Calculated properties

crystal, space group, method, heat of formation [eV per atom]
Ag1 Au1 Nb2 Sc2, Cm, GGA-PBE, -0.11
Ag1 As1 Ba1, P63/mmc, MACE-MPA-0 (machine-learned potential), -0.80